Calculated properties

| Crystal | System | Method | Remark | Energy relative to 1 perovskite BaSnO3 + 1 rock-salt BaO [meV per formula unit] |
|---|---|---|---|---|
| Ruddlesden-Popper form of Ba₂SnO₄ | relaxed to zero stress | PBEsol | not checked against measurements | -478.5 |